Computed values

rutile GeO2 (P42/mnm), Os on Ge's site, charge 0, spin 1, about D2h symmetry; DFT-HSE06; N↑ − N↓ summed over all Ge atoms: 0.01 electrons; N↑ − N↓ summed over all O atoms: 0.54 electrons; N↑ − N↓ summed over all Os atoms: 1.45 electrons
A-type La2O3, pair made of a Si substitutional on La and a Ge substitutional on La, charge -1, spin 1/2, about C1 symmetry; DD-PBE0 on HSE06 geometries (remark: this charge is never the stable one); N↑ − N↓ summed over all Ge atoms: 0.51 electrons; N↑ − N↓ summed over all La atoms: 0.17 electrons; N↑ − N↓ summed over all O atoms: 0.31 electrons; N↑ − N↓ summed over all Si atoms: 0.00 electrons
zinc-blende SiGe, Zn interstitial, an ordered alloy, charge +1, spin 1/2, about Td symmetry; r2SCAN on HSE06 geometries; N↑ − N↓ summed over all Ge atoms: 0.32 electrons; N↑ − N↓ summed over all Si atoms: 0.47 electrons; N↑ − N↓ summed over all Zn atoms: 0.21 electrons